Calculations on Al diffusing by the vacancy mechanism in Mo<sub>3</sub>Si (Pm-3n, cubic) (on Mo's site, paired with a vacancy of Mo, rich limits set by the pure elements or spontaneous vacancies, ignoring other compounds) with DFT (r2SCAN) (remark: this method missed its lab check; an upper bound; diffusion in real samples may be far faster) yield a Q with thermal equilibrium vacancies (Mo-rich limit) of 4.38 eV and a Q with thermal equilibrium vacancies (Si-rich limit) of 3.94 eV.